Simulation summary

orthorhombic SiSeS (space group No. 57), Pbcm site ordering, fraction of unlike pairs = 67%; HSE06+D3; ρ 2.745 g/cc; average nearest-neighbor distance 2.177 Å; unit-cell parameter a 5.688 Å; unit-cell edge length b 10.41 Å; lattice parameter c 5.684 Å; vs measured: SiSeS (phase not stated): density = 2.67 g/cm³ (orthorhombic, shock-synthesised, X-ray density)
trigonal Hg2SrBaSb2 (space group No. 164); DFT (r2SCAN); ρ 7.464 g/cc; average nearest-neighbor distance 3.201 Å; unit-cell parameter a 5.200 Å; lattice parameter c 8.261 Å; ⟨d⟩ from the Hg site to its 3 NNs 3.038 Å
trigonal La2S2Te (space group No. 164); DFT (PBEsol); ρ 5.356 g/cc; average nearest-neighbor distance 2.919 Å; unit-cell parameter a 4.680 Å; lattice parameter c 7.675 Å; ⟨d⟩ from the La site to its 4 NNs 2.815 Å
GdAuOS (space group Cmme); DFT (PBEsol); ρ 9.609 g/cc; average nearest-neighbor distance 2.324 Å; unit-cell parameter a 5.582 Å; unit-cell edge length b 5.590 Å; lattice parameter c 8.911 Å; ⟨d⟩ from the Gd site to its 4 NNs 2.275 Å
monoclinic CdAuAgO2 (space group No. 15); DFT (r2SCAN); ρ 8.351 g/cc; average nearest-neighbor distance 2.069 Å; unit-cell parameter a 8.520 Å; unit-cell edge length b 9.458 Å; lattice parameter c 6.075 Å; ∠(a, c) of the conventional cell 133.1 deg
orthorhombic Sn4Ti (space group No. 65); r2SCAN+D3(BJ); ρ 6.980 g/cc; average nearest-neighbor distance 2.892 Å; unit-cell parameter a 6.378 Å; unit-cell edge length b 12.71 Å; lattice parameter c 3.067 Å; ⟨d⟩ from the Sn site to its 2 NNs 2.892 Å
triclinic PdAg3PtNb (space group No. 1); DFT (r2SCAN); ρ 12.08 g/cc; average nearest-neighbor distance 2.730 Å; unit-cell parameter a 5.514 Å; unit-cell edge length b 5.532 Å; lattice parameter c 6.765 Å
triclinic C20H10Br8O4 (space group No. 2); rVV10; ρ 2.693 g/cc; average nearest-neighbor distance 1.348 Å; unit-cell parameter a 5.597 Å; unit-cell edge length b 6.019 Å; lattice parameter c 18.07 Å; avg. 1NN shell distance (Br site) 1.914 Å
trigonal In2Ni2Cu (space group No. 164); DFT (r2SCAN); ρ 8.623 g/cc; average nearest-neighbor distance 2.522 Å; unit-cell parameter a 4.154 Å; lattice parameter c 5.290 Å; ⟨d⟩ from the Ni site to its 11 NNs 2.650 Å
HfMn4Zn (space group F-43m); DFT (r2SCAN); ρ 10.09 g/cc; average nearest-neighbor distance 2.505 Å; unit-cell parameter a 6.732 Å; ⟨d⟩ from the Mn site to its 6 NNs 2.380 Å
trigonal Zn3Mg3Se5Te (space group No. 156); DFT (r2SCAN); ρ 4.297 g/cc; average nearest-neighbor distance 2.508 Å; unit-cell parameter a 4.160 Å; lattice parameter c 20.41 Å; ⟨d⟩ from the Mg site to its 4 NNs 2.575 Å
trigonal CrTaTi4Ge4 (space group No. 156); DFT (PBEsol); ρ 6.732 g/cc; average nearest-neighbor distance 2.477 Å; unit-cell parameter a 3.421 Å; lattice parameter c 17.40 Å; ⟨d⟩ from the Ge site to its 6 NNs 2.522 Å
CTe2 (space group Ibam); r2SCAN+D3(BJ); ρ 4.298 g/cc; average nearest-neighbor distance 1.906 Å; unit-cell parameter a 6.511 Å; unit-cell edge length b 8.644 Å; lattice parameter c 7.338 Å; avg. 1NN shell distance (Te site) 1.906 Å
orthorhombic HIrS2 (space group No. 31); r2SCAN+D3(BJ); ρ 6.794 g/cc; average nearest-neighbor distance 1.853 Å; unit-cell parameter a 3.590 Å; unit-cell edge length b 7.599 Å; lattice parameter c 4.612 Å; ⟨d⟩ from the Ir site to its 6 NNs 2.377 Å
trigonal Cd3ZnSTe3 (space group No. 156); hybrid DFT (HSE06); ρ 5.415 g/cc; average nearest-neighbor distance 2.689 Å; unit-cell parameter a 4.441 Å; lattice parameter c 14.68 Å; ⟨d⟩ from the Zn site to its 4 NNs 2.628 Å
trigonal TeAsBr (space group No. 156); HSE06+D3; ρ 5.510 g/cc; average nearest-neighbor distance 2.791 Å; unit-cell parameter a 3.921 Å; lattice parameter c 6.393 Å; minimum Te–neighbor distance d_min 2.751 Å
tetragonal Nb2TiCaO8 (space group No. 119); hybrid DFT (HSE06); ρ 4.297 g/cc; average nearest-neighbor distance 1.884 Å; unit-cell parameter a 6.981 Å; lattice parameter c 6.372 Å; ⟨d⟩ from the Ti site to its 8 NNs 2.167 Å
orthorhombic Zr7Ti (space group No. 71); DFT (r2SCAN); ρ 6.355 g/cc; average nearest-neighbor distance 2.911 Å; unit-cell parameter a 3.095 Å; unit-cell edge length b 9.873 Å; lattice parameter c 11.74 Å; ⟨d⟩ from the Ti site to its 14 NNs 3.247 Å
C2H8BrN (space group C2/m); HSE06+D3; ρ 1.733 g/cc; average nearest-neighbor distance 1.173 Å; unit-cell parameter a 10.41 Å; unit-cell edge length b 9.379 Å; lattice parameter c 5.318 Å; ∠(a, c) of the conventional cell 111.5 deg
tetragonal V5Se4 (space group No. 87); DFT (r2SCAN); ρ 6.597 g/cc; average nearest-neighbor distance 2.485 Å; unit-cell parameter a 9.273 Å; lattice parameter c 3.341 Å; avg. 1NN shell distance (V site) 2.643 Å
rhombohedral PtFe5Cr (space group No. 160); DFT (PBEsol); ρ 10.60 g/cc; average nearest-neighbor distance 2.475 Å; unit-cell parameter a 2.586 Å; lattice parameter c 42.68 Å; ⟨d⟩ from the Pt site to its 12 NNs 2.629 Å
monoclinic BiGa2O5 (space group No. 15); DFT (r2SCAN); ρ 7.458 g/cc; average nearest-neighbor distance 1.994 Å; unit-cell parameter a 9.990 Å; unit-cell edge length b 5.494 Å; lattice parameter c 7.413 Å; ∠(a, c) of the conventional cell 110.3 deg
monoclinic CrRbF3 (space group No. 12); hybrid DFT (HSE06); ρ 3.457 g/cc; average nearest-neighbor distance 2.125 Å; unit-cell parameter a 10.78 Å; unit-cell edge length b 6.003 Å; lattice parameter c 5.857 Å; ∠(a, c) of the conventional cell 99.49 deg
trigonal PbCa2O3 (space group No. 164); DFT (PBEsol); ρ 6.254 g/cc; average nearest-neighbor distance 2.419 Å; unit-cell parameter a 3.453 Å; lattice parameter c 8.624 Å; ⟨d⟩ from the Pb site to its 6 NNs 2.591 Å
AgAsSeS (space group R3m); hybrid DFT (HSE06); ρ 6.040 g/cc; average nearest-neighbor distance 2.656 Å; unit-cell parameter a 3.792 Å; lattice parameter c 19.46 Å; ⟨d⟩ from the As site to its 6 NNs 2.643 Å
hexagonal MnAgS2 (space group No. 194); DFT (PBEsol); ρ 5.640 g/cc; average nearest-neighbor distance 2.301 Å; unit-cell parameter a 3.242 Å; lattice parameter c 14.68 Å; ⟨d⟩ from the Mn site to its 6 NNs 2.277 Å
rhombohedral Be2Cd3SSe4 (space group No. 160); DFT (r2SCAN); ρ 4.999 g/cc; average nearest-neighbor distance 2.394 Å; unit-cell parameter a 4.001 Å; lattice parameter c 50.56 Å; ⟨d⟩ from the Be site to its 4 NNs 2.353 Å
tetragonal AgAu8 (space group No. 139), -0.5% strain applied along the [110] axis; DFT (r2SCAN); ρ 17.61 g/cc
orthorhombic CdMg2S2Te (space group No. 36); hybrid DFT (HSE06); ρ 3.681 g/cc; average nearest-neighbor distance 2.530 Å; unit-cell parameter a 12.78 Å; unit-cell edge length b 7.285 Å; lattice parameter c 6.835 Å; ⟨d⟩ from the Cd site to its 4 NNs 2.702 Å
rhombohedral BiAg2KCl6 (space group No. 148); DFT (PBEsol); ρ 3.742 g/cc; average nearest-neighbor distance 2.718 Å; unit-cell parameter a 6.851 Å; lattice parameter c 22.16 Å; ⟨d⟩ from the Bi site to its 6 NNs 2.714 Å
tetragonal Ag2Ni5Sb (space group No. 139); DFT (r2SCAN); ρ 9.963 g/cc; average nearest-neighbor distance 2.568 Å; unit-cell parameter a 3.869 Å; lattice parameter c 14.05 Å; ⟨d⟩ from the Ag site to its 12 NNs 2.708 Å
rhombohedral In4BNP4 (space group No. 160); DFT (r2SCAN); ρ 4.867 g/cc; average nearest-neighbor distance 2.270 Å; unit-cell parameter a 3.862 Å; lattice parameter c 48.18 Å; avg. 1NN shell distance (In site) 2.421 Å